| Formula | Symmetry | System | Theory | Remark | Result |
|---|---|---|---|---|---|
| 3C-SiC | F-43m | Ru on Si's site, 3C polytype, charge +1, spin 1/2, about D2d symmetry, nucleus: Si with 4 C at 1.88 to 1.90 Å, 3.12 Å from the atom with the most spin, mean of 8 alike | HSE06 | the isotropic part lacks core polarization | ²⁹Si principal hyperfine coupling constant (smallest in magnitude) -4.97 MHz; ²⁹Si A-tensor principal component of second-largest magnitude -5.48 MHz; ²⁹Si HF tensor principal value Aii (largest in magnitude) -8.88 MHz |
| gas-phase reaction WOF4(PH3) → WOF4 + PH3 | - | - | a collision-limit estimate on r2SCAN-D4//PBE0-D3(BJ) | not checked against measurements; at the collision or kT/h limit | upper-bound log10 k(p→∞) at 400 °C, with k in s⁻¹ 13.1 |
| ditantalum nitride | P3̄1m, no. 162 | Ca diffusion via vacancies, on Ta's site, paired with a vacancy of Ta | optB86b-vdW on r2SCAN geometries | not checked against measurements | solute–vacancy binding enthalpy at 0 K (positive when the pair is bound) 0.23 eV |
| gas-phase reaction Al(CH3CH(CH3)O)(CH3)2 + Si(NH2)(OSiH3)3 → Al(CH3CH(CH3)O)(CH3)(NH2) + Si(CH3)(OSiH3)3 | - | second reactant: a molecular model of an amino group on oxide; surface modeled: silicon oxynitride | ωB97X-D3(BJ) | - | ΔS of reaction at 1 bar and 298 K -41.1 J/(mol K); reaction zero-point energy change ΔE_ZPE 4.3 kJ mol⁻¹ |
| gaseous RuF2Cl2 | - | name: dichlorodifluororuthenium | binary-encounter-Bethe (BEB) theory on G0W0 levels//ωB97X-D3(BJ) | not checked against measurements; a ground state's spin is unsure | total cross section for ionization by electron impact at 12 eV 0.145 Å²; total cross section for ionization by electron impact at 15 eV 1.21 Å²; total cross section for ionization by electron impact at 20 eV 4.15 Å²; total cross section for ionization by electron impact at 30 eV 8.44 Å²; total cross section for ionization by electron impact at 50 eV 12.3 Å²; total cross section for ionization by electron impact at 70 eV 13.5 Å² |
| one adsorbed B atom on an Rh(100) substrate | - | - | transition-state theory on r2SCAN+rVV10 | this method missed its lab check on barriers; the saddle lies beneath the surface; the program warned about an electronic state | adatom hop rate per path along the easy diffusion direction at 25 °C 4.4e-10 s⁻¹; adatom hop rate per path along the easy diffusion direction at 100 °C 1.5e-05 s⁻¹; adatom hop rate per path along the easy diffusion direction at 250 °C 2.4 s⁻¹; adatom hop rate per path along the easy diffusion direction at 400 °C 1800 s⁻¹ |
| monoclinic zirconium oxide | P2₁/c, no. 14 | Nb_Zr–Sc_Zr, charge -1, spin 1/2, about C1 symmetry, nucleus: Nb with 7 O at 1.96 to 2.31 Å, part of the defect and with the most spin | HSE06 | - | site spin magnetisation (Voronoi-cell integration) 0.768 electrons; PAW-sphere s spin population of the atom 0.006 electrons; local p-channel spin population (PAW-sphere projection) 0.007 electrons; integrated d spin density inside the atomic PAW sphere 0.749 electrons |
| anatase TiO2 | I41/amd | interstitial S, in the lowest form on its migration path | HSE06 | not checked against measurements | relaxation volume in charge state +2 with the Fermi level at the valence band maximum 12.9 Å^3; relaxation volume for q = +2, EF at the CBM 12.5 Å^3 |
| amorphous-phase GeSe₂ | - | one H2 molecule | PBE0-D3(BJ) on r2SCAN+rVV10 geometries | not checked against measurements; a learned potential made the glass | median lowest-site insertion energy E_ins (5 cells, free-gas reference, negative = bound) -0.16 eV |
| non-crystalline In-Ga oxide of metal composition In:Ga = 2:1 | - | Ga atom (bonded to 5 O; 4.00 Å from the defect) at an O vacancy (charge +2; the missing O was bonded to 2 In and 1 Ga; nearest metals In at 2.2 Å, In at 2.2 Å, Ga at 2.9 Å, In at 3.1 Å and Ga at 3.2 Å) | LAK on r2SCAN geometries | such values missed their lab check; a learned potential made the glass | quadrupole interaction constant C_Q of the ⁷¹Ga nucleus -20.7 MHz |
| amorphous-phase InGaZnO₄ | - | reaction Zn-O + NH3 → Zn-NH2 + H-O of one molecule with one Zn-O bond, at one 1.95 Å bond picked for a low transition state and for a low product, with the attacked Zn bonded to 4 O, and the leaving O to 2 Zn, 1 Ga and 1 In at angles of 90°, 104° and 157° to the bond | r2SCAN+rVV10 | barely checked against measurements; a learned potential made the glass; other bonds change too; probably about 0.2 eV too low, to judge by coupled cluster on molecules; the search is unsure in glasses with a metal; includes the molecule's move from another atom, where it may react more easily; the attacked bond doesn't fully break; a higher saddle may lie on the way | transition-state energy above the molecule's lowest state beside the bond 0.84 eV |
| C_i near the a-Al₂O₃/a-InGa₃Zn₂O₈ interface | - | 0.8 Å into the amorphous InGa3Zn2O8 from interface 2, bonded to 1 Ga + 2 O at charge +2, bonded to 1 Ga + 1 In + 1 O at charge 0 | HSE06 | one site in one model; one charge is only metastable; the glass itself may hold the carrier; this method missed its lab check | +1/0 trap level above the valence band edge of amorphous InGa₃Zn₂O₈ 2.94 eV; trap depth below the conduction band of amorphous InGa₃Zn₂O₈, +1/0 transition -0.08 eV; +1/0 trap level above the valence band edge of amorphous Al₂O₃ 2.56 eV; trap depth below the conduction band of amorphous Al₂O₃, +1/0 transition 2.88 eV |